Simulation summary

Calculations on the (110) surface of Ti3TaRu2 [P4/mmm] (8.6 Å film) with r2SCAN+SOC yield a surface energy σ of 2.52 J m⁻².

Calculations on WAl [P4/nmm] with PET-OMAD-S (machine-learned potential) yield a V/N of 15.2 A^3/atom.

Calculations on CaSn3Se4 [Pm-3m] with PET-MAD-S 1.6 (machine-learned potential) yield a θD from elastic constants of 245.6 K.

With HSE03, we obtain for Mn substituting for Nb (site 1 of 2) in Nb3Ni5Sb5 [P1] (1 in 6) (remark: doubtful: the moment doesn't fit the electron count, so bands are partly filled on this k-mesh) a calculated HOMO-LUMO gap of 0.000 eV, a total spin magnetic moment of the cell of 3.5 μB and a maximum spin magnetic moment on a single atom of 4.186 μB.

Calculations on La substituting for Y in Y2AgNi3Ge4 [C222] (1 in 6) with DFT-PBEsol yield a substitutional energy of 0.02 eV.

With HSE06+D3(BJ), we obtain for Sb substituting for P in TiP2O6F2 [P-3] (1 in 6) a substitutional energy of 5.09 eV.

With DFT-r2SCAN, we obtain for the (100) facet of Na4GaI5 [C2/m] (film 13.1 angstroms in thickness) an IP of 5.14 eV.

Calculations on Pb substituting for Ga in Nb2GaC MAX phase [P63/mmc] (1 in 8) with DFT-r2SCAN yield a lattice parameter a of 3.155 Å, a c lattice constant of 13.64 Å, an average of the 12 shortest interatomic distances from the doping site of 3.034 Å and a relative variation of the volume per atom of 1.771 %.

Calculations on NiAgCu3 [R3m] with DFT-PBEsol yield a polycrystalline shear wave velocity of 2.442 km/s and a θD from elastic constants of 353.8 K.

With MS-PBEl, we obtain for Ba2SnBiO6 [Fm-3m] a near-Fermi-level density of states (DOS, window half-width ≈ 0.4 eV) of 0.099 states/eV per atom.

Calculations on Pt3NiCuAl7 [Amm2] with WC yield a near-Fermi-level density of states (DOS, window half-width ≈ 0.4 eV) of 0.375 states/eV per atom.

With DFT-r2SCAN, we obtain for the (010) surface of SrAg2InGa [Imm2] (8.9 Å film) a mean nearest-neighbor separation of 2.767 Å, a geometric slab thickness excluding atomic radii of 7.383 Å and a shortest interatomic distance of 2.558 Å.